DFT-HSE06 predicts that a V$_{\mathrm{Yb}}^{0}$ center (site 3 of 3) in Yb$_5$Ag$_3$ (Fmmm) (32-atom simulation cell, Yb-rich chemical potentials) (remark: doubtful: it includes the strain energy of another functional's geometry) has a formation enthalpy of 0.97 eV.